Computed values

ωB97M-V//ωB97X-D3(BJ) run on gas-phase dissociative electron attachment e⁻ + Zn(NEtMe)2 → Zn(NEtMe)⁻ + NEtMe (remark: not checked against measurements) finished: thermodynamic threshold (T = 0 K) = 1.67 eV
PBE0-D3(BJ)//ωB97X-D3(BJ) run on dissociative electron attachment to gas-phase Ru(C4H6)(CO) producing Ru(C4H6)⁻ and CO, ligand: butadiene (remark: not checked against measurements) finished: thermodynamic threshold (T = 0 K) = 2.05 eV
PBE0-D3(BJ)//ωB97X-D3(BJ) run on the gas-phase dissociative ionization e⁻ + W(CF3)F5 → WF5⁺ + CF3 + 2 e⁻ (remark: not checked against measurements) finished: thermodynamic threshold (T = 0 K) = 10.68 eV
PBE0-D3(BJ)//ωB97X-D3(BJ) run on gas-phase ion-pair process e⁻ + ReO3(OH) → ReO3⁺ + OH⁻ + e⁻ (remark: not checked against measurements) finished: thermodynamic threshold (T = 0 K) = 13.58 eV
r²SCAN-D4//ωB97X-D3(BJ) run on gas-phase dissociative electron attachment e⁻ + MoO(Me-amd)2 → MoO(Me-amd) + Me-amd⁻, Me-amd: N,N'-dimethylacetamidinato (remark: not checked against measurements) finished: thermodynamic threshold (T = 0 K) = 2.79 eV
r²SCAN-D4//ωB97X-D3(BJ) run on gas-phase dissociative electron attachment e⁻ + MoO2(acac)2 → MoO(acac)2⁻ + O, acac: acetylacetonato (remark: not checked against measurements; a ground state's spin is unsure) finished: thermodynamic threshold (T = 0 K) = 4.72 eV
ωB97M-V//ωB97X-D3(BJ) run on NO + Br⁻ channel of DEA to gaseous BrNO (remark: not checked against measurements) finished: thermodynamic threshold (T = 0 K) = -2.25 eV
CCSD(T)//ωB97X-D3(BJ) run on gas-phase dissociative electron attachment e⁻ + GeHEt → GeEt⁻ + H (remark: not checked against measurements) finished: thermodynamic threshold (T = 0 K) = 2.04 eV
ωB97M-V//ωB97X-D3(BJ) run on gas-phase ion-pair formation e⁻ + InCl2(NMe2) → InCl2⁻ + NMe2⁺ + e⁻ (remark: not checked against measurements; a ground state's spin is unsure; the ion is taken intact, though it has a lower isomer) finished: thermodynamic threshold (T = 0 K) = 7.88 eV
B2GP-PLYP-D3(BJ)//ωB97X-D3(BJ) run on gas-phase ion-pair formation e⁻ + Sn(OH)(Me-amd) → Sn(Me-amd)⁺ + OH⁻ + e⁻, Me-amd: N,N'-dimethylacetamidinato (remark: not checked against measurements) finished: thermodynamic threshold (T = 0 K) = 7.77 eV
CCSD(T)//ωB97X-D3(BJ) run on electron-impact ion-pair formation from gas-phase SnH2I giving SnHI⁺ and H⁻ (remark: not checked against measurements) finished: thermodynamic threshold (T = 0 K) = 9.59 eV
PBE0-D3(BJ)//ωB97X-D3(BJ) run on dissociative ionization of gaseous WCl2Br2 into WCl2Br + Br⁺ + 2 e⁻ by electron impact (remark: not checked against measurements) finished: thermodynamic threshold (T = 0 K) = 15.02 eV
ωB97M-V//ωB97X-D3(BJ) run on gas-phase dissociative ionization e⁻ + Rh(CNMe) → Rh + CNMe⁺ + 2 e⁻, CNMe: methyl isocyanide (remark: not checked against measurements; a ground state's spin is unsure; an atom's spin-orbit lowering may be too small) finished: thermodynamic threshold (T = 0 K) = 13.55 eV
PBE0-D3(BJ)//ωB97X-D3(BJ) run on the gas-phase dissociative electron attachment e⁻ + C3H6 → CH3CHCH + H⁻, parent molecule: propene (remark: not checked against measurements) finished: thermodynamic threshold (T = 0 K) = 4.00 eV
r²SCAN-D4//ωB97X-D3(BJ) run on dissociative electron attachment to gas-phase Mo(NH2)2 producing Mo(NH2)⁻ and NH2 (remark: not checked against measurements) finished: thermodynamic threshold (T = 0 K) = 3.08 eV
ωB97M-V//ωB97X-D3(BJ) run on dissociative ionization of gas-phase CuCl(NH2) by electron impact to give Cu(NH2)⁺ + Cl + 2e⁻ (remark: not checked against measurements; the double hybrid and the other functionals disagree) finished: thermodynamic threshold (T = 0 K) = 11.37 eV
PBE0-D3(BJ)//ωB97X-D3(BJ) run on gas-phase ion-pair formation e⁻ + HF → F⁻ + H⁺ + e⁻ (remark: not checked against measurements) finished: thermodynamic threshold (T = 0 K) = 16.04 eV
ωB97M-V//ωB97X-D3(BJ) run on SiH2(NiPr2)⁺ + SiH3 + 2e⁻ channel in electron ionization of gas-phase Si2H5(NiPr2), parent molecule: (diisopropylamino)disilane (remark: not checked against measurements) finished: thermodynamic threshold (T = 0 K) = 9.09 eV
CCSD(T)//ωB97X-D3(BJ) run on dissociative ionization of gaseous CFCl3 into CCl3 + F⁺ + 2 e⁻ by electron impact finished: thermodynamic threshold (T = 0 K) = 21.83 eV
PBE0-D3(BJ)//ωB97X-D3(BJ) run on gas-phase dissociative electron attachment e⁻ + PCl2(OtBu) → PCl(OtBu) + Cl⁻ (remark: not checked against measurements) finished: thermodynamic threshold (T = 0 K) = -0.09 eV
ωB97M-V//ωB97X-D3(BJ) run on gas-phase dissociative electron attachment e⁻ + BEtCl → BEt + Cl⁻ (remark: not checked against measurements) finished: thermodynamic threshold (T = 0 K) = 0.46 eV
PBE0-D3(BJ)//ωB97X-D3(BJ) run on gas-phase dissociative ionization e⁻ + Mo(CO)(PMe3) → Mo(CO) + PMe3⁺ + 2 e⁻ (remark: not checked against measurements) finished: thermodynamic threshold (T = 0 K) = 9.25 eV
ωB97M-V//ωB97X-D3(BJ) run on dissociative ionization of gas-phase GaCl2(NH2) by electron impact to give GaCl(NH2)⁺ + Cl + 2e⁻ (remark: not checked against measurements) finished: thermodynamic threshold (T = 0 K) = 11.76 eV
B2GP-PLYP-D3(BJ)//ωB97X-D3(BJ) run on gas-phase ion-pair process e⁻ + ZrF2(OH)2 → ZrF2(OH)⁺ + OH⁻ + e⁻ (remark: not checked against measurements) finished: thermodynamic threshold (T = 0 K) = 11.12 eV
ωB97M-V//ωB97X-D3(BJ) run on dissociative ionization of gaseous CoI(CO)3 into Co(CO)3 + I⁺ + 2 e⁻ by electron impact (remark: not checked against measurements; includes a large, rough spin-orbit shift; a ground state's spin is unsure) finished: thermodynamic threshold (T = 0 K) = 12.78 eV
B2GP-PLYP-D3(BJ)//ωB97X-D3(BJ) run on the gas-phase ion-pair formation e⁻ + SnCl2Br → SnClBr⁺ + Cl⁻ + e⁻ (remark: not checked against measurements) finished: thermodynamic threshold (T = 0 K) = 8.00 eV
B2GP-PLYP-D3(BJ)//ωB97X-D3(BJ) run on dissociative ionization of gas-phase WFCl3 by electron impact to give WFCl2⁺ + Cl + 2e⁻ (remark: not checked against measurements; a ground state's spin is unsure) finished: thermodynamic threshold (T = 0 K) = 12.06 eV
PBE0-D3(BJ)//ωB97X-D3(BJ) run on gas-phase ion-pair formation e⁻ + Ru(PhEt)(chd) → Ru(PhEt)⁻ + chd⁺ + e⁻, PhEt: ethylbenzene, chd: 1,3-cyclohexadiene (remark: not checked against measurements) finished: thermodynamic threshold (T = 0 K) = 10.94 eV
ωB97M-V//ωB97X-D3(BJ) run on the gas-phase dissociative ionization e⁻ + MoI4 → MoI3⁺ + I + 2 e⁻ (remark: not checked against measurements; includes a large, rough spin-orbit shift) finished: thermodynamic threshold (T = 0 K) = 10.51 eV
PBE0-D3(BJ)//ωB97X-D3(BJ) run on MnBr + Br⁻ channel of DEA to gaseous MnBr2 (remark: not checked against measurements) finished: thermodynamic threshold (T = 0 K) = 0.64 eV
r²SCAN-D4//ωB97X-D3(BJ) run on SiHFBr + H⁻ channel of DEA to gaseous SiH2FBr (remark: not checked against measurements) finished: thermodynamic threshold (T = 0 K) = 3.05 eV
B2GP-PLYP-D3(BJ)//ωB97X-D3(BJ) run on gas-phase dissociative electron attachment e⁻ + Mo(Me-amd)2 → Mo(Me-amd) + Me-amd⁻, Me-amd: N,N'-dimethylacetamidinato (remark: not checked against measurements) finished: thermodynamic threshold (T = 0 K) = 3.30 eV